First-principles data

Al2SnO5 (Cmcm); DD-RSH-CAM with spin-orbit coupling; calculated energy by which the lowest direct gap exceeds the band gap with the DD-RSH-CAM functional 0.20 eV